Simulation summary

LDA run on bismuth selenide (Bi3Se4) [R-3m], free-standing 2D crystal, 1 layer thick finished: energy of formation = -0.22 eV/atom